formula  symmetry  case  theory  remark  result
dilanthanum triselenide (La₂Se₃)  Pnma  -  DFT (r2SCAN)  -  highest phonon frequency at q = 0 for the cell used in the calculation 202.3 1/cm
ordered Sr₀.₅Ca₀.₅SnTe₀.₅S₁.₅  Pm  -  DFT (PBEsol)  -  highest phonon frequency at q = 0 for the cell used in the calculation 234.8 1/cm; ΔH_mix relative to SrCaSn₂Te₄ (P2/m) and SrCaSn₂S₄ (P2/m) 38.94 meV per atom; reciprocal of the direction-averaged inverse hole effective mass 0.408 m_e
AsP3Te6  Pm  -  rVV10  doubtful: the cells may differ in a second way, such as a distortion that only some of them made, so their differences needn't come from the stated change  highest phonon frequency at q = 0 for the cell used in the calculation 269.6 1/cm
Be₄TeO₃  P4̄3m  -  MACE-MPA-0 (machine-learned potential)  -  highest phonon frequency at q = 0 for the cell used in the calculation 619.8 1/cm
Zr2AsPTeSe  Cm  -  DFT (r2SCAN)  -  highest phonon frequency at q = 0 for the cell used in the calculation 313.3 1/cm; ΔH_mix relative to Zr₂As₂TeSe (Imm2) and Zr₂P₂TeSe (Imm2) 0.580 meV per atom
ordered CsCd₀.₅Zn₀.₅F₃  Fm3̄m  -  AM05  -  highest phonon frequency at q = 0 for the cell used in the calculation 416.9 1/cm
ordered In₀.₅Ga₀.₅S₀.₅Te₀.₅  P3m1  -  r2SCAN+D3(BJ)  -  highest phonon frequency at q = 0 for the cell used in the calculation 271.9 1/cm
aluminium(II) oxide (AlO)  Imm2  -  r2SCAN+D3(BJ)-ATM  -  highest phonon frequency at q = 0 for the cell used in the calculation 738.1 1/cm
AgCuMg₂Cs₂Se₄  C2/m  -  hybrid DFT (HSE06)  -  highest phonon frequency at q = 0 for the cell used in the calculation 334.7 1/cm
pyrite-type titanium(IV) oxide  -  -  DFT (r2SCAN)  -  highest phonon frequency at q = 0 for the cell used in the calculation 686.0 1/cm
SbPO₅  P4/nmm  -  DFT (r2SCAN)  -  highest phonon frequency at q = 0 for the cell used in the calculation 1161 1/cm
ordered Sn₀.₇₅Si₀.₂₅  P4̄m2  -  DFT (PBEsol)  -  highest phonon frequency at q = 0 for the cell used in the calculation 314.0 1/cm; mixing energy relative to Si and Sn in the Fd3̄m structure 103.0 meV per atom
Ca3GeO  Imma  on the lattice of Ca3SiO  PET-MAD-S 1.6 (machine-learned potential)  -  highest phonon frequency at q = 0 for the cell used in the calculation 394.6 1/cm
Sn₂MgCaO₆  R3  -  DFT (r2SCAN)  -  highest phonon frequency at q = 0 for the cell used in the calculation 649.8 1/cm; ΔH_mix relative to CaSnO₃ (R3̄) and MgSnO₃ (R3̄) 14.06 meV per atom
Bi4S4ICl3  P3m1  -  r2SCAN+D3(BJ)  -  highest phonon frequency at q = 0 for the cell used in the calculation 263.8 1/cm; ΔH_mix relative to BiSCl (P3m1) and BiSI (P3m1) 4.225 meV per atom
Cs₂TeI₄Cl₂  I4/mmm  -  PET-MAD-S 1.6 (machine-learned potential)  -  highest phonon frequency at q = 0 for the cell used in the calculation 244.3 1/cm
Mg2NbO3  C2/m  on the lattice of Mg2VO3  CHGNet 0.3.0 (machine-learned potential)  doubtful  highest phonon frequency at q = 0 for the cell used in the calculation 559.3 1/cm
ordered SiTe₁.₅S₀.₅  Cm  -  HSE06+D3  doubtful: it relaxed to a cell whose proportions differ from the given one's by over 8%  highest phonon frequency at q = 0 for the cell used in the calculation 538.3 1/cm; ΔH_mix relative to SiS₂ (Ibam) and SiTe₂ (Ibam) 21.03 meV per atom
In₃Pd₃Pt₃ScZr₂  Imm2  -  MACE-MPA-0 (machine-learned potential)  -  highest phonon frequency at q = 0 for the cell used in the calculation 187.5 1/cm
rock-salt zinc monosulfide  Fm3̄m  -  DFT (r2SCAN)  -  highest phonon frequency at q = 0 for the cell used in the calculation 277.4 1/cm
KC₂N₂Br  C2/m  -  DFT (PBEsol)  -  highest phonon frequency at q = 0 for the cell used in the calculation 2140 1/cm
Li₄Cs₂Br₅Cl  I4̄2m  -  DFT (r2SCAN)  -  highest phonon frequency at q = 0 for the cell used in the calculation 374.9 1/cm; ΔH_mix relative to CsLi₂Br₃ (P4̄m2) and CsLi₂Cl₃ (P4̄m2) -3.785 meV per atom
Sr3FeO  Pm-3m  -  DFT (PBEsol)  doubtful: the run may have ended in a false, metastable or unconverged electronic or spin state  highest phonon frequency at q = 0 for the cell used in the calculation 244.0 1/cm
MgTiPd2  Immm  -  PET-MAD-S 1.6 (machine-learned potential)  -  highest phonon frequency at q = 0 for the cell used in the calculation 287.8 1/cm
VCu₂LiS₄  P4̄2m  -  hybrid DFT (HSE06)  -  highest phonon frequency at q = 0 for the cell used in the calculation 492.2 1/cm
Be3CdS4  P-43m  -  DFT (r2SCAN)  -  highest phonon frequency at q = 0 for the cell used in the calculation 559.9 1/cm; ΔH_mix relative to CdS (F4̄3m) and BeS (F4̄3m) 109.3 meV per atom
ordered Ba₁.₅Sr₁.₅BPO₃  P6̄m2  -  r2SCAN+D3(BJ)  -  highest phonon frequency at q = 0 for the cell used in the calculation 1239 1/cm; ΔH_mix relative to Sr₃BPO₃ (P63/mmc) and Ba₃BPO₃ (P63/mmc) 19.17 meV per atom
rhombohedral nickel(III) fluoride  R3̄c  -  PET-OMat-S (machine-learned potential)  doubtful: the cell's symmetry or starting geometry may have kept it from a lower structure  highest phonon frequency at q = 0 for the cell used in the calculation 509.8 1/cm
ordered Hg₀.₈Zn₀.₂S₀.₂Te₀.₈  Cm  -  DFT (r2SCAN)  -  highest phonon frequency at q = 0 for the cell used in the calculation 282.7 1/cm
BiSrBaBr  R3̄m  -  r2SCAN+D4  -  highest phonon frequency at q = 0 for the cell used in the calculation 126.0 1/cm
VCa₂O₃  Immm  +1.6% axial strain along [010] at fixed cross-section  DFT (r2SCAN)  -  highest phonon frequency at q = 0 for the cell used in the calculation 499.1 1/cm; highest spin moment of any atom 2.344 Bohr magnetons; E_strained − E_unstrained 2.639 meV per atom; σ_uniaxial (tensile > 0) 4.173 GPa
Pb4CdTe2Se3  Cm  -  PET-MAD-S 1.6 (machine-learned potential)  -  highest phonon frequency at q = 0 for the cell used in the calculation 136.4 1/cm